Calculations on the reaction Al(acac)(CH3)* → Al(CH3)* + acac* on Rh(100) (acac: acetylacetonate) with optB88-vdW//rev-vdW-DF2 (remark: this method puts whole depositions too far uphill) yield a reaction energy at infinite separation of the adsorbed species of 0.67 eV.
With rev-vdW-DF2//r²SCAN+rVV10, we obtain for the etch step (*O)2(*S)SiF + HF(g) + NH3(g) → (*O)(*S)SiF2 + *OH + NH3(g) (HF breaking the Si-O back bond, with NH3 as the proton's relay; S in place of one of the site's O neighbours) on α-cristobalite SiO$_2$(101) with 4.9 single Si-OH groups per nm² (A = 1.63 nm² per surface cell) (remark: not checked against measurements; the product is barely a minimum) a ΔE$_{rxn}$ (separated reactants → adsorbed products, before desorption) of -0.38 eV.
With rev-vdW-DF2, we obtain for the reaction Ir(C2H4)2(Cp)* → Ir(C2H4)2* + (Cp)* on Ir(100) (remark: this method puts whole depositions too far uphill; a bond is so stretched that an adsorbate may be little more than its pieces) a reaction energy at infinite separation of the adsorbed species of -4.13 eV.
Calculations on the reaction O-SiH2(NHtBu)* + H2O → O-SiH2(OH)* + tBuNH2 (co-reactant's ligand exchange; following O-H* + SiH2(NHtBu)2 → O-SiH2(NHtBu)* + tBuNH2; the grafted Si is bonded to two O of the surface) on hydroxylated monoclinic-phase HfO$_2$ ($\bar{1}$11), OH site density 2.3 per nm² terminal plus 2.3 per nm² bridging (lateral cell area of 1.31 nm²) with ωB97M-V//r²SCAN+rVV10 (remark: not checked against measurements; other bonds change too) yield an E(separated products) − E(separated reactants) of -0.25 eV, a ΔE$_{rxn}$ from the separated reactants to the adsorbed products, prior to desorption of -1.11 eV and a ΔE$_{des}$ of the gaseous product of 0.86 eV.
Calculations on the reaction Hf(NH2)Br3* → HfBr3* + NH2* on Hf/N-terminated HfN(100) with RPBE//rev-vdW-DF2 (remark: this method puts whole depositions too far uphill) yield a reaction energy at infinite separation of the adsorbed species of 1.26 eV.